compound  case  functional  remark  free-surface segregation energy from an interstitial site in bulk TiSi2 (negative if bound) (solute on the TiSi2 fracture surface) [eV]
interstitial H at the metastable form of the coincidence interface of C54 TiSi2(001) with N-terminated wurtzite AlN(000-1)  1 solute atom/0.79 nm², supercell matching 4:9 surface cells, rotation θ = 0.1°, ε(AlN) = 2.5%, 1.9%, with a < b < c  r2SCAN  not checked against measurements; an idealized interface, with no sites tried inside the AlN; the clean interface may be only metastable; the conductor would break within itself first; the fracture surfaces are metastable  -1.14